DFT results

* B2(ads) → 2 B(ads) on Ru(0001): r2SCAN+rVV10//rev-vdW-DF2 (remark: not checked against measurements) energy of reaction with all species adsorbed separately 0.02 eV
* conversion of surface-bound Al(CH3)3Br and MoO2Br into surface-bound Al(CH3)2Br and MoO2(CH3)Br on Mo(111): r2SCAN+rVV10//rev-vdW-DF2 (remark: this method puts whole depositions too far uphill) energy of reaction with all species adsorbed separately -1.63 eV